Hf3 Mg1 Pd4 in #123, Vac$_\text{Mg}^{0}$, 32-atom cell; PBEsol; N(E) within ~0.4 eV of E$_{F}$: 0.799 states/eV per atom
Zn2Al7 in P-31m, (10-10) surface, 16.9 Å film; MACE-MPA-0 (machine-learned potential); surface energy per unit area: 0.80 J/m²
Al1 Co3 Hf2(10-10) surface in #194, 8.7 Å film; r²SCAN (remark: doubtful: the cells may be in different spin or electronic states, so their differences needn't come from the stated change); surface energy per unit area: 2.52 J/m²
gadolinium tritelluride in #63, two-dimensional crystal, 1 layer; r²SCAN+D3(BJ) (remark: doubtful); N(E) within ~0.2 eV of E$_{F}$: 0.228 states/eV per atom; spin polarization around the Fermi energy: 0.70 %
Nb3 Si2 in #127; HSE06; N(E) within ~0.4 eV of E$_{F}$: 0.436 states/eV per atom
ordered MgSe$_{0.5}$Te$_{0.5}$ in #166; MACE-MPA-0 (machine-learned potential); lowest q = 0 optical phonon frequency ν$_{opt}$ (minus sign if imaginary): 65.17 cm⁻¹
Ga1 La1 Ni1(11-20) surface in #194, 4.3 Å film; PBEsol; surface energy per unit area: 1.22 J/m²
Co1 Sc1 Si2 Ti1(010) surface in #12, 3.9 Å film; HSE03; work function: 4.14 eV
Zr3VS8 in R-3m; r²SCAN+D3(BJ); mean atomic volume: 22.1 Å^3/atom
beta-GaS in P63/mmc; evGW0@PBEsol; calculated largest energy gap near the Fermi level: 2.455 eV; calculated occupied-unoccupied gap: 2.455 eV [lab value: band gap = 2.5 eV]
ScTiIr in P-62m, (10-10) surface, 9.4 Å film; vdW-DF3-opt1; N(E) within ~0.2 eV of E$_{F}$: 1.340 states/eV per atom
N1 Ti3 Zn1 in #194, As$_\text{N}$, 1 in 6; PBEsol; substitutional energy: 5.34 eV